| crystal | space group | system | functional | result | measured |
|---|---|---|---|---|---|
| Sc3InN4 | Pmmm | - | PBE | lowest optical phonon at the zone centre (negative if imaginary) 119.9 cm⁻¹ | - |
| WNb$_{2}$ | P-3m1 | +1% biaxial strain in the (0001) plane | LDA | lowest optical phonon at the zone centre (negative if imaginary) 144.3 cm⁻¹ | - |
| Sn$_{2}$CGe | P-4m2 | at 6 GPa | rev-vdW-DF2 | lowest optical phonon at the zone centre (negative if imaginary) 54.90 cm⁻¹ | - |
| ordered In$_{0.5}$Ga$_{0.5}$Se | R3m | +4.5% uniaxial strain along [1-100] | PET-OMAD-S+D3(BJ) (machine-learned potential) | lowest optical phonon at the zone centre (negative if imaginary) 42.33 cm⁻¹ | - |
| MoRh | R-3m | +2% biaxial strain in the (0001) plane, other dimensions held | PBE | lowest optical phonon at the zone centre (negative if imaginary) 97.30 cm⁻¹ | - |
| WMoO4 | P-6m2 | +1% uniaxial strain along [1-100] | PET-MAD-S 1.6+D3(BJ) (machine-learned potential) | lowest optical phonon at the zone centre (negative if imaginary) 23.24 cm⁻¹ | - |
| YYbAl$_{2}$O$_{6}$ | P-3m1 | - | SevenNet-0 (machine-learned potential) | lowest optical phonon at the zone centre (negative if imaginary) 73.21 cm⁻¹ | - |
| Nowotny–Juza LiZnAs | - | - | PBEsol | lowest optical phonon at the zone centre (negative if imaginary) 182.8 cm⁻¹ | - |
| ZrTiO4 | I-4m2 | +2% biaxial strain in the (001) plane | PBEsol+D3(BJ)-ATM | lowest optical phonon at the zone centre (negative if imaginary) -200.8 cm⁻¹; mean electronic relative permittivity 5.622; long-wavelength refractive index (mean over directions) 2.371; birefringence (extraordinary less ordinary index) -0.143 | ZrTiO4 (Pbcn): refractive index = 2.2 (film, at 500 nm) |
| Ga2TeSe | P-6m2 | - | LDA | lowest optical phonon at the zone centre (negative if imaginary) 13.69 cm⁻¹ | - |
| GaInO$_{3}$ | P6$_{3}$/mmc | on the lattice of ScInO3 | MACE-MPA-0 (machine-learned potential) | lowest optical phonon at the zone centre (negative if imaginary) 74.07 cm⁻¹ | - |
| ordered Al$_{1.5}$Ga$_{0.5}$S$_{3}$ | R3 | +2.25% uniaxial strain along [0001] | PBE | lowest optical phonon at the zone centre (negative if imaginary) 102.1 cm⁻¹; mean electronic relative permittivity 8.077; long-wavelength refractive index (mean over directions) 2.842 | - |
| TlNb$_{4}$O$_{5}$F | P4/mmm | - | SevenNet-l3i5 (machine-learned potential) | lowest optical phonon at the zone centre (negative if imaginary) 30.88 cm⁻¹ | - |
| ordered Ge$_{0.5}$Si$_{0.5}$C | P-6m2 | - | r2SCAN+D3(BJ) | lowest optical phonon at the zone centre (negative if imaginary) 46.02 cm⁻¹; mean electronic relative permittivity 7.687; long-wavelength refractive index (mean over directions) 2.773 | - |
| TiO$_{2}$ | P3$_{2}$21 | on the lattice of GeO2 | PBEsol | lowest optical phonon at the zone centre (negative if imaginary) 112.6 cm⁻¹; mean electronic relative permittivity 4.479; long-wavelength refractive index (mean over directions) 2.116; birefringence (extraordinary less ordinary index) 0.098 | unstrained TiO2 (phase not stated): refractive index = 2.555 (single crystal, at 690.7 nm, 298 K); unstrained TiO2 (rutile, P42/mnm): electronic permittivity = 7 (single crystal, direction not clearly stated), size of the birefringence = 0.279 (single crystal, at 650 nm) |
| MnPtPdNi | Pmmm | - | PBEsol | lowest optical phonon at the zone centre (negative if imaginary) 124.7 cm⁻¹ | - |
| A15 Mo3Os | Pm-3n | - | PET-OMat-S (machine-learned potential) | lowest optical phonon at the zone centre (negative if imaginary) 108.3 cm⁻¹ | - |
| ZrO2 | P42/nmc | at 5 GPa | PBE | lowest optical phonon at the zone centre (negative if imaginary) 121.0 cm⁻¹ | - |
| α-LiAlO$_{2}$ | R-3m | +1.6% uniaxial strain along [1-100] | vdW-DF-C09 | lowest optical phonon at the zone centre (negative if imaginary) 236.6 cm⁻¹ | - |
| Zn$_{6}$S$_{3}$Se$_{2}$Te | P4/mmm | - | SevenNet-l3i5 (machine-learned potential) | lowest optical phonon at the zone centre (negative if imaginary) -115.3 cm⁻¹ | - |
| MgSiN2 | P3m1 | - | PBE | lowest optical phonon at the zone centre (negative if imaginary) 207.6 cm⁻¹ | - |
| LaBiAl2O6 | P-3m1 | - | PBEsol | lowest optical phonon at the zone centre (negative if imaginary) 67.18 cm⁻¹ | - |
| RuNbO$_{4}$ | P2$_{1}$/c | - | SevenNet-0 (machine-learned potential) | lowest optical phonon at the zone centre (negative if imaginary) -89.94 cm⁻¹ | - |
| α-GeTe | R3m | - | AM05 | lowest optical phonon at the zone centre (negative if imaginary) 81.93 cm⁻¹ | - |